CHCHCH adsorbed on the N/Ti-terminated TiN(100) surface; rev-vdW-DF2; shortest bond from adsorbate C to surface Ti: 2.07 Å; C-H bond length within the adsorbate: 1.10 Å; C-C bond length within the adsorbate: 1.40 Å